The (Al_Si–Au_Si) defect complex in diamond cubic elemental silicon (charge -1, spin 1/2, about Cs symmetry, nucleus: Si with 4 Si at 2.36 Å, 3.82 Å from the atom with the most spin, mean of 2 alike) was studied in DFT-HSE06 (remark: the isotropic part lacks core polarization), where its isotropic part of the ²⁹Si hyperfine tensor equals -23.2 MHz and its axial component b of the ²⁹Si hyperfine tensor (A∥ = a + 2b) equals -4.18 MHz.